{"formula": "OH-terminated α-cristobalite SiO2(101) with 4.9 single Si-OH groups per nm²", "case": "band of the torsion of OH bonded to Si (mixed with the bend of OH bonded to Zr; one mode per cell) at the reacting site before the step Zr-O-H* + Hf(NMe2)4 → Zr-O-Hf(NMe2)3* + HNMe2 (earlier: ZrCl4 binds at O-H and loses Cl as HCl, then H2O replaces the grafted group's Cl with OH, releasing HCl (three times)), cell area 1.6 nm²", "xc": "r2SCAN+rVV10", "remark": "such values missed their lab check in r2SCAN+rVV10", "band position (harmonic approximation) [1/cm]": 833, "ν̃_harm with H replaced by ²H [1/cm]": 601}